formula; symmetry; case; functional; remark; result
clean Ir(111); -; "surface Ir atom (bonded to 9 Ir, and to N of the adsorbate; 0.1 Å above the adsorbate-free surface's top heavy atom; one of 2 alike) beside the adsorbed product of the step NH2* → NH* + H* (earlier: NH2 is adsorbed alone), surface coverage 0.98 nm⁻²"; r2SCAN on r2SCAN+rVV10 geometries; the product may have lower forms; "initial-state Bader charge of Ir (no core hole) 0.15 e; Bader charge of Ir with the core hole (hole charge included) -0.01 e"
wurtzite zinc(II) oxide; P63mc, no. 186; nitrogen–copper defect pair (N_O–Cu_Zn), charge -1, spin 1/2, about C3v symmetry, nucleus: Cu with 1 N at 1.87 Å and 3 O at 2.04 Å, part of the defect and with the most spin; DD-PBE0 on HSE06 geometries; "transition-metal guests' couplings missed their lab check; the orbital term is left out, and may be large"; axial hyperfine parameter b of copper-63 (A∥ = a_iso + 2b) 276 MHz
wurtzite beryllia; -; substitutional bismuth impurity at the beryllium site (Bi_Be), Δμ_i = 0 for all elements, relative to the elemental phases; HSE06 hybrid DFT; "an unsure finite-size correction; not checked against measurements"; E_form at the VBM (q = -5) 53.13 eV
ZrO2 in the tetragonal P42/nmc structure with V replacing 3.12% of the cations and N replacing 1.56% of the anions; -; zero external stress, random alloy modelled by one Zr31VO63N SQS; r2SCAN+rVV10; this method missed its lab check; energy difference from the polar Pca2_1 phase, E − E(Pca2_1) 14.6 meV per formula unit
Zn2SnO4 (P4122) doped to 3.1×10²¹ cm⁻³ with Sb on the Sn sublattice (25% of sites); -; periodic dopants in the neutral charge state, lattice vectors of the r2SCAN-relaxed undoped host, spin-orbit effects omitted; HSE06 on r2SCAN geometries; this method missed its lab check; "m_opt,∥c (undoped host, RBA, matched electron concentration) 0.556 m_e; m_opt,⊥c (undoped host, RBA, matched electron concentration) 0.573 m_e"
rutile SnO2; P42/mnm; Fe on Sn's site, charge -1, 5 unpaired electrons, no free-carrier scattering, 1e20 defects/cm³, averaged over directions; HSE06 (partly with r2SCAN force constants) + T-matrix and Boltzmann transport; "the same calculation in r2SCAN missed its lab check on dopants that give free carriers; the defect's scattering is probably a little low; leaves out scattering by the defect's spin or reorientation"; lattice thermal conductivity at 300 K with defect scattering from force-constant changes only 42.4 W/mK
α-cristobalite SiO2(101), θ(F) = 4.9 nm⁻²; -; ligand transfer F* + BF2Cl → Cl* + BF3, which hands Cl to a top Si atom (originally bonded to 3 O and 1 F), 1.63 nm² surface cell; r2SCAN+rVV10; this method missed its lab check on barriers; "barrier height measured from the adsorbed state 1.28 eV; apparent activation barrier relative to the separated reactants 0.97 eV; backward barrier from the adsorbed product state 1.37 eV; effective barrier including desorption, defined as the largest rise from any state to a later state 1.28 eV"
reaction Al(C2H5)3* → Al(C2H5)2* + C2H5* on Al/Ir-terminated IrAl(110) precovered with 6.8 Cl per nm²; -; surface cell area 1.02 nm²; rev-vdW-DF2; "this method missed its lab check on clean surfaces' barriers; any barrier to entering the layer is left out; the saddle is mainly another motion than the bond's breaking"; E_TS relative to the gas-phase reactant -0.99 eV
a single Ti adatom at a B step (with a triangular microfacet) of Hf(0001); -; -; r2SCAN+rVV10; "this method missed its lab check on barriers; functionals disagree on its spin; the slab's magnetism may be an artefact"; "hopping activation energy along the base of the step 0.089 eV; descent saddle-point energy for the hop mechanism, relative to the upper-edge adsorption site 1.221 eV; step-descent barrier by exchange, from the upper step edge 0.498 eV"
polar o-phase (Pca21) Hf0.5Zr0.5O2 (111) layer between two grounded Rh (111) contacts; -; 6 cation planes thick, ordered alloy, fcc Rh strained to fit the film, abrupt single-domain model, polarization counted from cubic fluorite, with 1/2 O removed and 1/2 F added for each outermost cation at its top interface; RPBE on r2SCAN+rVV10 geometries; not checked against measurements; "ΔΦ_Bn (mean of top and bottom interfaces, up minus down polarization) 0.05 eV; energy asymmetry between the polar states, E(P_up) − E(P_down) 0.11 J/m2"
product complex of the gas-phase ligand exchange Ru(acac)2(CO)2 + AlCl3 → Ru(acac)Cl(CO)2 + Al(acac)Cl2; -; "singlet; acac: acetylacetonate"; PBE0-D3(BJ)//ωB97X-D3(BJ); not checked against measurements; H − H(separated reactants) at 298 K -195.3 kJ mol⁻¹
hafnium dioxide; Pca21, no. 29; substitutional scandium impurity at the hafnium site (Sc_Hf), charge 0, spin 1/2, about C1 symmetry, nucleus: O with 1 Sc at 2.16 Å and 2 Hf at 2.24 to 2.25 Å, with the most spin; DD-PBE0 on HSE06 geometries; "a lower, rearranged state exists; the electron may be partly the host's own"; "isotropic hyperfine interaction with the oxygen-17 nucleus -43.8 MHz; A_dip(¹⁷O) (A∥ = A_iso + 2A_dip) -120 MHz; nuclear quadrupole coupling constant of ¹⁷O -13.6 MHz; net spin within the atom's Voronoi cell 0.799 electrons"
interstitial H near the interface of amorphous ZrO2 on amorphous Al2O3; -; 0.3 Å into the amorphous Al2O3 from interface 2, bonded to 1 O at charge +1, bonded to 2 Zr at charge -1; TASK; "one site in one model; the same calculation in HSE06 missed its lab check"; E_t − E_v (+1/-1), a-ZrO2 3.02 eV
the reaction HCOOH* → COOH* + H* on Ru(10-15) precovered with 1.8 (EtCp) per nm²; -; 1.69 nm² cell; rev-vdW-DF2; "this method missed its lab check on clean surfaces' barriers; an adsorbed state may be short-lived; the saddle is mainly another motion than the bond's breaking"; transition-state energy relative to the adsorbed reactant 0.15 eV
BPSG dielectric containing three boron and two phosphorus atoms per 14 silicon atoms (represented by Si28B6P4O75); -; reaction B-O + H2S → B-SH + H-O of one molecule with one B-O bond, averaged over 3 representative bonds; r2SCAN+rVV10; "barely checked against measurements; the glass is a bond-switching model; probably about 0.2 eV too low, to judge by coupled cluster on molecules; at some sites the attacked bond doesn't fully break"; "barrier height ΔE‡ relative to the infinitely separated molecule and glass 1.81 eV; E_a (from the molecule's lowest state next to the bond) 1.89 eV"
clean Mo(110); -; "C atom (bonded to H and 2 C, and to Mo of the surface; one of 2 alike) of intact adsorbed Ru(EtCp)2, surface coverage 0.89 nm⁻²"; RPBE ΔSCF on r2SCAN+rVV10 geometries; "its lab check passed, but had no case like this; partly dissociated, with a bond stretched by over 18%"; binding energy of the C 1s photoemission line (zero at the Fermi level, calibrated using one measured line) 283.75 eV